First-principles data

SrTcF6 (R-3m) / r²SCAN / modulus of the technetium nuclear quadrupole coupling e²Qq/h: 9.84 MHz / highest Tc NQR frequency: 1.64 MHz / EFG Vzz (F): 10.3 ×10²¹ V/m² / fluorine electric field gradient (EFG) asymmetry parameter: 0.43
PuCm2O6 (P-3m1) / r²SCAN / total moment μ_tot: 16 μB per formula unit / saturation magnetic polarisation Js: 1.57 T / spin polarization at EF: 100 %
C14H30CuN8O2S2 (P-1, No. 2) / r2SCAN+rVV10 / copper 3d occupation number per atom: 9.4 / band center ε_3d − E_VBM of occupied Cu states: -2.71 eV / carbon 2p occupation number per atom: 2.7 / band center ε_2p − E_VBM of occupied C states: -6.14 eV / oxygen 2p occupation number per atom: 4.6 / band center ε_2p − E_VBM of occupied O states: -4.38 eV
AgC3N2H6S (P-1) / r2SCAN+rVV10 / band-gap shift per unit pressure: 34.0 meV/GPa / computed volumetric deformation potential of the energy gap: -0.56 eV / computed dE_g^dir/d ln V: -0.42 eV / bulk modulus: 16.6 GPa
SrPaMo2O8 (I-4) / r2SCAN+U / electron effective mass mn* (density of states): 8.8 m_e / conduction-band effective DOS at 300 K: 6.5e+20 cm⁻³ / spacing of the two lowest conduction bands in the spin channel of the CBM: 0.23 eV / absolute energy difference between the majority- and minority-spin conduction band edges: 0.33 eV / hole effective mass: 5.1 m_e / mdh*: 8.3 m_e
C26H22N6 (P-1, No. 2) / r2SCAN+rVV10 / bulk elastic modulus: 14 GPa
AmAgFr2I6 (Fm-3m, No. 225) / r2SCAN+rVV10 / E_f: -1.31 eV per atom
NaGaF4 (Pbcn) / HSE / computed bandgap energy: 7.88 eV